Calculated properties

According to r2SCAN, H replacing O in a stack of amorphous HfO<sub>2</sub> and amorphous SiO<sub>2</sub> between TiN(001) electrodes, O excess 1.7 nm⁻² (2.1 Å from the outermost electrode plane at interface 2 (with a-SiO<sub>2</sub>), site bonded to 1 Si and 1 Ti, 8.6×10¹³ cm⁻²) (remark: one site in one model) has an electrons donated by the defect to the electrode (Bader) of 0.51, a d(H–Si), shortest bond of the H atom of 1.500 angstrom and a net atomic charge of H from Bader analysis of -0.73 e. At the HSE06 level, an extra H atom at an interstitial site in an m-HfO<sub>2</sub>(010) stack between TiN(001) electrodes, O-enriched by 3.7 per nm² (m-HfO<sub>2</sub>, interface 1, distance to outer electrode plane 4.5 Å, defect density 9.4×10¹³/cm²) (remark: one site in one model) shows an electrons donated by the defect to the electrode (Bader) of 0.55, a d(H–O), shortest bond of the H atom of 0.970 angstrom and a net atomic charge of H from Bader analysis of 0.62 e. At the r2SCAN level, interstitial boron in a stack of amorphous Al<sub>2</sub>O<sub>3</sub> sandwiched between Ru(0001) electrodes (1.5 angstrom from the electrode's outer atomic plane at interface no. 1, 10.5×10¹³ per square centimetre) (remark: one site in one model) shows an electrons donated by the defect to the electrode (Bader) of 0.88, a d(B–O), shortest bond of the B atom of 1.400 angstrom and a net atomic charge of B from Bader analysis of 1.50 e.